r2SCAN gives KTa9Nb4Bi2 (P4/nmm) a ΔE_f of -0.04 eV per atom.
r2SCAN predicts that Sc10Ge6N (P-31m) has a ΔE_f of -1.09 eV per atom.
r2SCAN+rVV10 gives La2InH2 (I4/mmm) a ΔE_f of -0.74 eV per atom.
r2SCAN+rVV10 gives TlPrS2 (R-3m) a ΔE_f of -1.67 eV per atom.
r2SCAN+rVV10 gives Sn2(BF4)F3 (Pnma) (spin polarization neglected) a ΔE_f of -2.73 eV per atom.
r2SCAN predicts that Ca5Y4Ge10 (Pm) has a ΔE_f of -0.80 eV per atom.
r2SCAN gives Sc2Rh3Al9 (C2/c) a ΔE_f of -0.86 eV per atom.
r2SCAN gives Y2Pd5Si2 (P4/mmm) a ΔE_f of -0.90 eV per atom.
r2SCAN gives CsGdOs4Si2As2 (P4/mmm) a ΔE_f of -0.49 eV per atom.
r2SCAN gives AuHf4Te8 (P3m1) a ΔE_f of -0.82 eV per atom.
HSE06 gives zinc metaphosphate (C2/c) a ΔE_f of -2.14 eV per atom. In the lab, ZnP2O6 (phase not stated) shows a formation enthalpy of -497.9 kcal/mol, or -2.399 eV/atom (single crystal, 298.15 K).
r2SCAN predicts that LiCd2InS4 (P2/m) has a ΔE_f of -0.89 eV per atom.
r2SCAN predicts that Ti2Ni3 (Cmcm) has a ΔE_f of -0.41 eV per atom.
r2SCAN gives NaLa2Lu3 (P-6m2) a ΔE_f of 0.05 eV per atom.
r2SCAN gives GaNbO2 (P-6m2) a ΔE_f of -2.02 eV per atom.
r2SCAN predicts that Re3OsAl4Si4 (P4mm) has a ΔE_f of -0.47 eV per atom.
r2SCAN gives TlLaW2O8 (P2) a ΔE_f of -2.55 eV per atom.
r2SCAN gives MoSiSb (P4/nmm) a ΔE_f of -0.11 eV per atom.
PBEsol gives La3Mg3Ni2Ga (P-62m) a ΔE_f of -0.29 eV per atom.
r2SCAN+rVV10 predicts that Ge2SeS (R3m) has a ΔE_f of -0.19 eV per atom.
r2SCAN predicts that VW3C4 (P6_3/mmc) has a ΔE_f of -0.23 eV per atom.
r2SCAN+rVV10 predicts that PdIn2O4 (P2_1/c) has a ΔE_f of -1.47 eV per atom.
r2SCAN gives Mg8Ni7RuRh8In8 (I-4m2) a ΔE_f of -0.39 eV per atom.
r2SCANh gives Ca16La7BeSb8O48 (P1) a ΔE_f of -2.79 eV per atom.